amorphous SiO<sub>2</sub> surface model (OH coverage = 4.1 nm⁻²), band of the antisymmetric deformation of CH3 bonded to C (mixed with the scissor of CH2 bonded to C and N; 3 modes per cell) at the reacting site after the step O-H* + (O)2Hf(NEtMe)2* → (O)3Hf(NEtMe)* + HNEtMe (earlier: Hf(NEtMe)4 binds at O-H and loses NEtMe as HNEtMe, then the grafted group loses NEtMe as HNEtMe to another O-H), 1.5 nm² supercell by PBEsol (remark: not checked against measurements; one small patch, and a learned potential made the glass; the product may have lower forms) => IR intensity per cell with the field normal to the surface 5.7 km/mol